With DFT (r2SCAN), we obtain for defect chalcopyrite mercury gallium telluride a shear modulus of 18 GPa and a Young's modulus of 45 GPa.
With DFT (r2SCAN), we obtain for Ba6PtAg (C2) a shear modulus of 5 GPa and a Young's modulus of 14 GPa.
With r2SCAN+rVV10, we obtain for ordered Hg0.5Zn0.5Se (P-4m2) a shear modulus of 19 GPa and a Young's modulus of 51 GPa.
With DFT (r2SCAN), we obtain for Cd3BeTe4 (I-42m) a shear modulus of 18 GPa and a Young's modulus of 49 GPa.